r²SCAN ΔSCF on r²SCAN+rVV10 geometries run on clean AlN(101̄0) surface, O atom (bonded to H and C, and to Al of the surface) of intact adsorbed acetylacetone (enol), coverage 1.08 per nm² (remark: its lab check passed, but had no case like this; at best metastable, as a reacted form is lower) finished: BE(O 1s) relative to E_vac of the surface prior to adsorption (single-line experimental calibration) = 538.89 eV
PBEsol ΔSCF on r²SCAN+rVV10 geometries run on hydroxylated monoclinic HfO2(-111), with 2.3 terminal OH and 2.3 bridging OH per nm², surface O atom (bonded to 3 Hf, and to Hf of the adsorbate; 1.3 Å below the adsorbate-free surface's top heavy atom) beside intact adsorbed Hf(OMe)4, coverage 0.76 per nm² (remark: its lab check passed, but had no case like this; a bond of the surface opens) finished: BE(O 1s) relative to E_vac of the surface prior to adsorption (single-line experimental calibration) = 535.47 eV, oxygen 1s core-electron binding energy shift (ΔCEBE) from the same level in the substrate = 0.12 eV
HSE06 ΔSCF on r²SCAN+rVV10 geometries run on hydroxylated wurtzite ZnO(0001), with 5.6 bridging OH per nm², surface O atom (bonded to 4 Zn; 2.1 Å below the surface's top heavy atom; one of 6 alike) (remark: the slab has an unscreened polarization field) finished: E_B(O 1s) (E_vac = 0, calibrated to one experimental line) = 532.92 eV
PBEsol ΔSCF on r²SCAN geometries run on amorphous Al₂O₃ capacitor with Mo(110) electrodes and 6.2 excess O atoms per nm², O atom (bonded to 2 Al at 1.69 to 1.72 Å with an angle of 141°; 2.5 Å from the defect's centre; 2.6 Å into the amorphous Al2O3 from the electrode's outer plane) at a Mo vacancy (0.3 Å outside the electrode's outer plane) in a stack (remark: atoms' shifts narrowly missed their lab check; one small model of the interface; the stack has a lower, rebuilt form; the oxide's binding energies are probably too high) finished: oxygen 1s photoelectron binding energy E_b below the Fermi level, calibrated to one experimental reference line = 530.29 eV
PBEsol ΔSCF on r²SCAN+rVV10 geometries run on amorphous Al2O3 with 7.2 OH per nm², surface O atom (bonded to H and Al, and to B of the adsorbate; 0.1 Å below the adsorbate-free surface's top heavy atom) beside intact adsorbed BCl3, coverage 0.90 per nm² (remark: its lab check passed, but had no case like this; one small patch, and a learned potential made the glass; the surface is metastable, as it has a lower form; a bond of the surface opens) finished: BE(O 1s) relative to E_vac of the surface prior to adsorption (single-line experimental calibration) = 538.75 eV, oxygen 1s core-electron binding energy shift (ΔCEBE) from the same level in the substrate = 2.71 eV
PBEsol ΔSCF on r²SCAN+rVV10 geometries run on amorphous SiO₂ with a surface OH density of 4.1 nm⁻², O atom (in C4H11O2Si; bonded to C and Si) of the adsorbed product of the step O-Si(nPr)(OMe)2* + H2O → O-Si(nPr)(OH)(OMe)* + MeOH (earlier: Si(nPr)(OMe)3 binds at O-H and loses OMe as MeOH), coverage 0.69 per nm² (remark: its lab check passed, but had no case like this; one small patch, and a learned potential made the glass; the surface is metastable, as it has a lower form; the product may have lower forms) finished: BE(O 1s) relative to E_vac of the surface prior to adsorption (single-line experimental calibration) = 537.85 eV, oxygen 1s core-electron binding energy shift (ΔCEBE) from the same level in the substrate = -0.31 eV
HSE06 ΔSCF on r²SCAN+rVV10 geometries run on gaseous pentacarbonyliron (Fe(CO)5), O atom (bonded to C; the higher in binding energy of 2 such; one of 2 alike), isolated molecule finished: E_B(O 1s) (E_vac = 0, calibrated to one experimental line) = 540.36 eV, XPS chemical shift of O 1s vs. O bonded to 2 H in H₂O(g) = 0.46 eV
RPBE ΔSCF on r²SCAN+rVV10 geometries run on bare Ru(0001) surface, O atom (bonded to S, and to Ru of the surface; one of 2 alike) of intact adsorbed MeSO3H, coverage 0.99 per nm² (remark: its lab check passed, but had no case like this; at best metastable, as a reacted form is lower) finished: binding energy of the O 1s photoemission line (zero at the Fermi level, calibrated using one measured line) = 532.69 eV
PBEsol ΔSCF on r²SCAN+rVV10 geometries run on hydroxylated (1̄11) surface of monoclinic ZrO₂ with 4.5 bridging OH groups per nm², surface O atom (bonded to 2 H and Zr; donating an H bond to N; 0.7 Å above the adsorbate-free surface's top heavy atom) beside reacted benzotriazole (split into C6H4N3 (on Zr) and H (on O)), coverage 0.75 per nm² (remark: its lab check passed, but had no case like this; other products may be lower) finished: BE(O 1s) relative to E_vac of the surface prior to adsorption (single-line experimental calibration) = 537.44 eV, oxygen 1s core-electron binding energy shift (ΔCEBE) from the same level in the substrate = 2.61 eV
RPBE ΔSCF on r²SCAN+rVV10 geometries run on Mo(110), with half a layer of O in threefold hollows (2×1), O atom (bonded to C, and to Mo of the surface) of intact adsorbed CoCp(CO)2, coverage 0.89 per nm² (remark: its lab check passed, but had no case like this) finished: binding energy of the O 1s photoemission line (zero at the Fermi level, calibrated using one measured line) = 531.29 eV
PBEsol ΔSCF on r²SCAN+rVV10 geometries run on Ir(111), with a quarter layer of O in fcc hollows (2×2), O atom (in C5MoO5; bonded to C; O-C 1.13 Å) of reacted Mo(CO)6 (split into C5MoO5 (on Ir and O) and CO (on Ir)), coverage 0.98 per nm² (remark: its lab check passed, but had no case like this; other products may be lower; a charge-transfer final state, so the main line may lie higher) finished: binding energy of the O 1s photoemission line (zero at the Fermi level, calibrated using one measured line) = 532.70 eV
r²SCAN ΔSCF on r²SCAN+rVV10 geometries run on clean C54-TiSi₂(001), O atom (bonded to H and C, and to Ti of the surface) of intact adsorbed acetic acid, coverage 0.64 per nm² (remark: its lab check passed, but had no case like this; the thin slab distorts; the surface is metastable, as it has a lower form) finished: binding energy of the O 1s photoemission line (zero at the Fermi level, calibrated using one measured line) = 533.90 eV
PBEsol ΔSCF on r²SCAN+rVV10 geometries run on amorphous InGaZnO₄ with a surface OH density of 6.9 nm⁻², surface O atom (bonded to Zn and Ga, and to B of the adsorbate; 0.5 Å below the adsorbate-free surface's top heavy atom) beside reacted B2H6 (split into B2H5 (on O) and H (on Ga)), coverage 0.86 per nm² (remark: its lab check passed, but had no case like this; one small patch, and a learned potential made the glass; the surface is metastable, as it has a lower form; other products may be lower) finished: BE(O 1s) relative to E_vac of the surface prior to adsorption (single-line experimental calibration) = 536.55 eV, oxygen 1s core-electron binding energy shift (ΔCEBE) from the same level in the substrate = 1.90 eV
HSE06 ΔSCF on r²SCAN+rVV10 geometries run on bare MgO(100), surface O atom (bonded to 5 Mg; 2.1 Å below the adsorbate-free surface's top heavy atom) beside reacted F2 (split into 2 × F (on Mg)), coverage 0.71 per nm² (remark: its lab check passed, but had no case like this; other products may be lower) finished: BE(O 1s) relative to E_vac of the surface prior to adsorption (single-line experimental calibration) = 533.33 eV, oxygen 1s core-electron binding energy shift (ΔCEBE) from the same level in the substrate = -0.36 eV
PBEsol ΔSCF on r²SCAN+rVV10 geometries run on pristine anatase TiO₂(001), surface O atom (bonded to 3 Ti; 2.5 Å below the surface's top heavy atom; one of 9 alike) (remark: the real surface's full reconstruction is left out) finished: E_B(O 1s) (E_vac = 0, calibrated to one experimental line) = 535.51 eV
PBEsol ΔSCF on r²SCAN+rVV10 geometries run on bare, unpassivated NiSi(010) (space group No. 62, Pnma setting, b shortest), O atom (bonded to C; O-C 1.14 Å; one of 2 alike) of intact adsorbed Co(CO)3(NO), coverage 0.89 per nm² (remark: its lab check passed, but had no case like this; the thin slab distorts; the surface is metastable, as it has a lower form; partly dissociated, with a bond stretched by over 18%; a bond of the surface opens) finished: binding energy of the O 1s photoemission line (zero at the Fermi level, calibrated using one measured line) = 532.74 eV
PBEsol ΔSCF on r²SCAN+rVV10 geometries run on La₂O₃(0001) (hexagonal phase, clean surface), surface O atom (bonded to 4 La; 0.7 Å below the adsorbate-free surface's top heavy atom) beside reacted MeOH (split into CH3O (on La) and H (on La and O)), coverage 0.83 per nm² (remark: its lab check passed, but had no case like this; other products may be lower; a little less sure, as it converged slowly) finished: BE(O 1s) relative to E_vac of the surface prior to adsorption (single-line experimental calibration) = 533.39 eV
r²SCAN ΔSCF on r²SCAN+rVV10 geometries run on Si(100)-(2×1) with two F atoms per dimer, one at each end, O atom (in C7H5CoO2; bonded to C) of reacted CoCp(CO)2 (inserted into a surface Si-Si bond), coverage 0.85 per nm² (remark: its lab check passed, but had no case like this; other products may be lower) finished: BE(O 1s) relative to E_vac of the surface prior to adsorption (single-line experimental calibration) = 538.66 eV
PBEsol ΔSCF on r²SCAN+rVV10 geometries run on bare W(110) surface, O atom (in C5O5W; bonded to C; one of 3 alike) of the adsorbed product of the step W(CO)6 → W(CO)5* + CO*, coverage 0.88 per nm² (remark: its lab check passed, but had no case like this; the product may have lower forms) finished: binding energy of the O 1s photoemission line (zero at the Fermi level, calibrated using one measured line) = 532.40 eV
PBEsol ΔSCF on r²SCAN+rVV10 geometries run on amorphous Si₃N₄ with areal densities of 4.3 × 10¹⁴ NH₂/cm² and 4.3 × 10¹⁴ NH/cm², O atom (bonded to C and Hf; accepting an H bond from N; one of 3 alike) of intact adsorbed Hf(OMe)4, coverage 0.86 per nm² (remark: its lab check passed, but had no case like this; one small patch, and a learned potential made the glass; the surface is metastable, as it has a lower form) finished: BE(O 1s) relative to E_vac of the surface prior to adsorption (single-line experimental calibration) = 535.59 eV
r²SCAN ΔSCF on r²SCAN+rVV10 geometries run on bare Cu(111) surface, O atom (bonded to C and Si, and to Cu of the surface) of intact adsorbed SiMe3(OMe), coverage 1.14 per nm² (remark: its lab check passed, but had no case like this) finished: binding energy of the O 1s photoemission line (zero at the Fermi level, calibrated using one measured line) = 532.25 eV